Computed values

Calculations on ordered Ta₀.₂₅Nb₀.₇₅S₂ (P2/m) with DFT-PBEsol yield a calculated electronic band gap of 0.00 eV. Calculations on VO₂ (I4/m) with DFT-PBEsol yield a density of 3.917 g/cm3, an average nearest-neighbor distance of 1.843 angstrom, an a-axis lattice constant of 9.998 angstrom, a unit-cell parameter c of 2.814 angstrom and a minimum pair distance r_min around V sites of 1.829 angstrom. As measured, it has a = 8.476, c = 3.824 Å (VO2 (A_H)). As measured, VO2 (monoclinic, P21/c) has a density of 4.65 g/cm³ (X-ray density). With DFT-PBEsol, we obtain for Ru₃Pt (Imm2) a volume per atom of 13.7 Å³/atom. With PET-OMat-S (machine-learned potential), we obtain for BaSr₂Ti₃O₉ (P4/mmm) a volume per atom of 12.5 Å³/atom.